Within HSE06+D3, cinnabar (HgS) (space group P3₂21, no. 154) ((11-20)-plane biaxial strain: +1.5%, cell clamped out of plane) is found to have an energy relative to the unstrained cell of 1.054 meV/atom and a mean in-plane stress, positive in tension of 0.514 GPa.
CGe₆Si₃ (space group R3m, no. 160) (+2% [0001] uniaxial strain, lateral dimensions fixed) was studied in PET-OMat-S (machine-learned potential), where its energy relative to the unstrained cell equals 4.124 meV/atom and its uniaxial stress, positive in tension equals 3.200 GPa.
Within SOGGA, ordered Zn₀.₂Cd₀.₂Hg₀.₆S₀.₄Te₀.₆ (space group Pm, no. 6) (+0.5% biaxial strain parallel to (001)) is found to have an energy relative to the unstrained cell of 0.314 meV/atom and a mean in-plane stress, positive in tension of 0.412 GPa.
Within PET-OMat-S (machine-learned potential), Al₅Fe₄Ir (space group P4/mmm, no. 123) ((001)-plane biaxial strain: +1.6%, cell clamped out of plane) is found to have an energy relative to the unstrained cell of 7.228 meV/atom and a mean in-plane stress, positive in tension of 5.638 GPa.
HfIn₂O₇Si (space group Cm, no. 8) (uniaxial strain ε = +1.6% along [001]) was studied in DFT (PBEsol), where its energy relative to the unstrained cell equals 0.989 meV/atom and its uniaxial stress, positive in tension equals 1.655 GPa.
AuCuV₁₀ (space group C2/m, no. 12) (under +4.5% shear between [010] and [100]) was studied in PET-OMat-S (machine-learned potential), where its energy relative to the unstrained cell equals 5.540 meV/atom and its shear stress equals 2.898 GPa.
Within MACE-MPA-0 (machine-learned potential), Sr4Sn3O10 (space group I4/mmm) (+2.4% biaxial strain in the (100) plane, other dimensions held) is found to have an energy relative to the unstrained cell of 15.38 meV/atom and a mean in-plane stress, positive in tension of 6.606 GPa.
Within DFT (PBEsol), ordered MgHfPt₂Sb₀.₅As₁.₅ (space group C2, no. 5) (-1.6% biaxial strain parallel to (001)) is found to have an energy relative to the unstrained cell of 6.229 meV/atom and a mean in-plane stress, positive in tension of -3.281 GPa.
Within PET-OMat-S (machine-learned potential), CGeHfNb (space group P-3m1, no. 164) ((11-20)-plane biaxial strain: +2.4%, cell clamped out of plane) is found to have an energy relative to the unstrained cell of 21.80 meV/atom and a mean in-plane stress, positive in tension of 8.830 GPa.
AlCo₅IrMo (space group Amm2, no. 38) (-0.5% biaxial strain parallel to (100)) was studied in GAM, where its energy relative to the unstrained cell equals 1.351 meV/atom and its mean in-plane stress, positive in tension equals -2.639 GPa.
BaLi₂O₄Si (space group I-42m, no. 121) (+1% biaxial strain parallel to (100)) was studied in rigid-ion Morse (force field), where its energy relative to the unstrained cell equals 0.861 meV/atom and its mean in-plane stress, positive in tension equals 1.090 GPa.
As₄Ba₂In₂Sr (space group C2/m, no. 12) ((001)-plane biaxial strain: +2.4%, cell clamped out of plane) was studied in DFT (PBEsol), where its energy relative to the unstrained cell equals 9.472 meV/atom and its mean in-plane stress, positive in tension equals 2.107 GPa.
Within SevenNet-l3i5 (machine-learned potential), ThSi2-type Si₂Y (space group I4₁/amd, no. 141) (+1% biaxial strain parallel to (110)) is found to have an energy relative to the unstrained cell of 1.506 meV/atom and a mean in-plane stress, positive in tension of 1.238 GPa.
Within r²SCAN+D3(BJ), ClSV (space group C2/m, no. 12) (uniaxial strain ε = -1.6% along [010]) is found to have an energy relative to the unstrained cell of 2.715 meV/atom and a uniaxial stress, positive in tension of -2.620 GPa.
NiAs-type PtSn (space group P63/mmc) (+0.75% biaxial strain in the (11-20) plane) was studied in PET-OMat-S (machine-learned potential), where its energy relative to the unstrained cell equals 1.253 meV/atom and its mean in-plane stress, positive in tension equals 1.215 GPa.
Within DFT (PBEsol), ordered Hg₀.₂Zn₀.₈S₀.₄Se₀.₆ (space group R3m, no. 160) (-1.6% biaxial strain parallel to (10-10)) is found to have an energy relative to the unstrained cell of 4.143 meV/atom and a mean in-plane stress, positive in tension of -1.785 GPa.
Within PET-OMAD-S+D3(BJ) (machine-learned potential), Sc₆SnTe₁₀ (space group R-3m, no. 166) (-1.5% biaxial strain parallel to (0001)) is found to have an energy relative to the unstrained cell of 3.158 meV/atom and a mean in-plane stress, positive in tension of -1.256 GPa.
pyrochlore Ge₂In₂O₇ (+0.75% biaxial strain parallel to (111)) was studied in r2SCAN meta-GGA, where its energy relative to the unstrained cell equals 0.954 meV/atom and its mean in-plane stress, positive in tension equals 2.242 GPa.
Nb₂Si₂Ti (space group P4/mbm, no. 127) (-1.5% biaxial strain parallel to (001)) was studied in PET-OMat-S (machine-learned potential), where its energy relative to the unstrained cell equals 7.381 meV/atom and its mean in-plane stress, positive in tension equals -5.094 GPa.
Within PET-OMAD-S (machine-learned potential), ordered In₀.₅Al₀.₂₅Ga₀.₂₅Se (space group P1, no. 1) (+0.8% biaxial strain parallel to (010)) is found to have an energy relative to the unstrained cell of 0.462 meV/atom and a mean in-plane stress, positive in tension of 0.360 GPa.
Mo₃S₇SnTe (space group P3m1, no. 156) (under +3% shear between [1-100] and [0001]) was studied in PET-OMat-S+D3(BJ) (machine-learned potential), where its energy relative to the unstrained cell equals 0.679 meV/atom and its shear stress equals 0.379 GPa.
Within MACE-MPA-0+D3(BJ) (machine-learned potential), Ge₅Se₁₂Sn (space group C2, no. 5) (+2% [100] uniaxial strain, lateral dimensions fixed) is found to have an energy relative to the unstrained cell of 1.480 meV/atom and a uniaxial stress, positive in tension of 0.817 GPa.
AgAlCuNi (space group Pmmm, no. 47) (+3% biaxial strain parallel to (001)) was studied in EAM (force field) (remark: doubtful: it relaxed to a cell whose proportions differ from the given one's by over 8%), where its energy relative to the unstrained cell equals 7.457 meV/atom and its mean in-plane stress, positive in tension equals 2.507 GPa.
Within r²SCAN+rVV10, LaFe4Al8 (space group I4/mmm) (-2.25% biaxial strain in the (001) plane) (remark: doubtful) is found to have an energy relative to the unstrained cell of 13.89 meV/atom and a mean in-plane stress, positive in tension of -6.713 GPa.